DFT results

Li<sub>4</sub>CdGe<sub>2</sub>TeSe<sub>6</sub> (#9); the study of doping limits (r2SCAN, against HSE06's band edges); n-type dopability limit below the conduction-band minimum (CBM): 0.90 eV; VBM-referenced Fermi energy at the hole-doping limit: 0.87 eV; doping limit (lesser of n-type and p-type): 0.87 eV